As measured, HgCl (I4/mmm) has a density of 7.15 g/cm³ (tetragonal, 293 K) and a cohesive energy of 631.21 kJ/mol for Hg2Cl2 (enthalpy of atomisation at 298.15 K). Calculations on HgCl [I4/mmm] with DFT-r2SCAN yield a density of 6.94 g/cm³, an energy above competing phases of -85 meV/atom and a cohesive energy of 1.59 eV/atom.